baddeleyite-type hafnia, barium substitutional on hafnium paired with a tantalum substitutional on hafnium, charge 0, spin 1/2, about C1 symmetry, nucleus: Ba with 8 O at 2.41 to 3.28 Å, part of the defect, 4.42 Å from the atom with the most spin
functional: r²SCAN on HSE06 geometries
remark: this charge is never the stable one
¹³⁷Ba quadrupole coupling constant C_Q: -119 MHz
net unpaired spin inside the atomic Voronoi polyhedron: 0.024 electrons